First-principles data

r2SCAN+rVV10, against HSE06's band edges run on trigonal CdZn4Te5 (P3m1, #156), point defect Cu_Zn finished: acceptor level above the VBM = 0.44 eV, depth ΔE of the deepest defect level from the closer of Ec and Ev = 0.44 eV